DFT results

Crystal, Symmetry, Case, Functional, Bulk modulus [GPa]
rubidium zinc arsenide RbZn4As3, "P63/mmc, hexagonal", -, r2SCAN+rVV10, 51
BaHgSn intermetallic, "P63/mmc, hexagonal", -, DFT (r2SCAN), 36
IrTl2S2Cl, "P21/m, monoclinic", -, DFT (r2SCAN), 28
CaC3Cl2, "P-3m1, trigonal", -, r2SCAN+rVV10, 52
CrVO4-type gallium orthophosphate, "Cmcm, orthorhombic", -, DFT (r2SCAN), 123
GdAu intermetallic, "Immm, orthorhombic", -, DFT (r2SCAN), 86
Zr4NiIr intermetallic, "I422, tetragonal", -, DFT (r2SCAN), 133
Pd2AgSn6, Immm, -, DFT (r2SCAN), 79
protactinium tin antimonide PaSnSb, "P4/nmm, tetragonal", -, r2SCAN+rVV10, 91
potassium lutetium selenide KLuSe2, "R-3m, rhombohedral", -, DFT (r2SCAN), 42
LaIr3Si2, Imma, no spin, DFT (r2SCAN), 207
platinum bismuth antimonide PtBiSb, "Pca21, orthorhombic", -, r2SCAN+rVV10, 108
YPtHg, P-62m, -, DFT (r2SCAN), 110
ullmannite-type IrSbSe, -, -, DFT (r2SCAN), 142
La2Be3N2, Cmmm, -, DFT (r2SCAN), 94
Ruddlesden–Popper Sr3V2O7, I4/mmm, -, DFT-PBE, 146
Os3Pt intermetallic, "P63/mmc, hexagonal", -, DFT (r2SCAN), 392
erbium iridium boride Er2Ir6B, "Cm, monoclinic", -, DFT-PBE, 214
rubidium lithium copper oxide Rb2LiCuO2, "I4/mmm, tetragonal", -, DFT (r2SCAN), 37
VTiCSe, "Pnma, orthorhombic", -, DFT-PBE, 167
gadolinium iridium germanide Gd2IrGe, "Amm2, orthorhombic", -, DFT (r2SCAN), 96
tantalum vanadium nitride Ta2VN3, "P-62m, hexagonal", -, DFT (r2SCAN), 343
K2SiAs2, Ibam, -, r2SCAN+rVV10, 26
LaAu3 intermetallic, "Cmcm, orthorhombic", -, DFT (r2SCAN), 100